We ran MACE-MPA-0 (machine-learned potential) on GeIn2O6Zn in P-6m2 (at 16 GPa) and found that its atomic volume is 11.3 Å³ per atom.
We ran PET-OMat-S+D3(BJ) (machine-learned potential) on Al3Ga2InN6 in P3m1 (-1.6% (10-10) biaxial strain) and found that its atomic volume is 11.4 Å³ per atom.